formula  space group  system  method  remark  result
MgPtPdAu  Pmmm, #47  neutral missing Au atom (v_Au), 32-atom host supercell  r²SCAN  -  average displacement of first-nearest-neighbor atoms away from the defect site -0.057 Å; maximum atomic displacement in the host lattice 0.091 Å
ordered LaPt₂Sn₀.₅Si₁.₅  P4̄m2, #115  -  r²SCAN  -  electronic density of states near the Fermi level (within about 0.4 eV) 0.476 states/eV per atom
sillimanite (Al2SiO5)  Pnma  Fe substituting for Al (6-fold site), 1 in 8  WC  -  total spin magnetic moment of the cell 5 μB; highest spin magnetic moment among all atomic sites 4.083 μB
BaMnIrAs₂  I4̄m2, #119  (100) facet, 3.9 Å thick  HSE06  not the ground state  calculated bandgap energy 0.00 eV